{"compound": "AlB3N2P2", "space_group": "Cm", "method": "HSE06+D3", "E_onset (α = 10 μm⁻¹) [eV]": 3.237, "R(589 nm) [%]": 19.44, "RI at 589 nm": 2.577, "optical extinction coefficient at a wavelength of 589 nm": 0.000, "RI at 193 nm": 2.609, "optical extinction coefficient at a wavelength of 193 nm": 1.184}